SnMo3SSe7 (space group Pm), using the VMo3SSe7 cell parameters by GFN1-xTB (tight binding) -> density of states within about 0.4 eV of the Fermi energy 0.315 states/eV per atom
Hf2Zr6ON (space group P4/mmm), P4/mmm chemical order, 33% hetero-pairs by rMS-RPBEl -> density of states within about 0.4 eV of the Fermi energy 0.797 states/eV per atom
Ni2MnFe (space group Pmmm) by HSE12 -> density of states within about 0.4 eV of the Fermi energy 0.258 states/eV per atom, spin polarization near the Fermi level -27.05 %, largest on-site spin moment 3.933 μ_B
Sn2P3O10 (space group Cm), on the lattice of Pb2P3O10 by r2SCAN (remark: doubtful: the average over energy may be far from the value at the Fermi level itself, and can even change the other way) -> density of states within about 0.4 eV of the Fermi energy 0.226 states/eV per atom